Simulation summary

[r2SCAN meta-GGA] CuZnSn (F-43m): theoretical band gap = 0.00 eV